Calculated properties

Calculations on the recoil ejection of H from the surface of (111) surface of copper, initially bare, with 13.7 hydrogen atoms added per square nanometer (topmost H, bonded to 3 Cu atoms of the slab, initial velocity along the outward normal, 0.66 nm² supercell, T = 0 K) with r²SCAN molecular dynamics (remark: not checked against measurements) yield an estimated outward kinetic energy of the ejected H atom after a recoil of 2.76 eV of 0.07 eV and an estimated outward kinetic energy of the ejected H atom after a recoil of 4.046 eV of 1.36 eV.